Calculated properties

SnThCs₂S₄ [P2/m, #10] was studied in LDA, where its calculated smallest direct gap equals 1.631 eV.
Within r2SCAN, Sn₂Ge₃SiN₈ [R3m, #160] (uniaxial strain ∥ [0001]: +1.5%) is found to have a unit-cell parameter a of 5.930 Å, a c lattice constant of 14.96 Å, a ρ of 6.511 g cm⁻³, a ⟨d_NN⟩ of 1.940 Å, a shortest Sn–X distance (X in the first shell) of 2.015 Å and a maximum first-shell Sn–neighbour separation r_max of 2.147 Å.
Within SevenNet-l3i5 (machine-learned potential), AgRhS2 [P3m1] is found to have a mean atomic volume of 18.9 A^3/atom.
Al₂SeSH₂ [P1, #1] was studied in rVV10, where its ΔH_f equals -0.57 eV per atom.